DFT results

Crystal & Space group & Functional & Remark & Result \\
\hline
In3GaPSb3 & R3m & PBEsol & - & DOS near E$_{F}$ (about ±0.2 eV) 0.046 states/eV per atom \\
TaV$_{3}$Si$_{2}$C$_{2}$ & P3m1 & PBEsol & - & DOS near E$_{F}$ (about ±0.2 eV) 0.519 states/eV per atom; G$_{H}$ 117.1 GPa; Hill-averaged Young's modulus 298.3 GPa; elastic stiffness coefficient c$_{11}$ 322.5 GPa; elastic stiffness coefficient c$_{12}$ 144.4 GPa; elastic stiffness coefficient c$_{13}$ 178.7 GPa \\
Cd2HgMnS4 & R3m & PBEsol & not the ground state & DOS near E$_{F}$ (about ±0.2 eV) 0.024 states/eV per atom; DOS spin polarization near E$_{F}$ 75.74 %; maximum site-projected spin moment 4.210 μ_B \\
Nb$_{2}$Si & I4/mcm & r2SCAN & - & DOS near E$_{F}$ (about ±0.2 eV) 0.643 states/eV per atom \\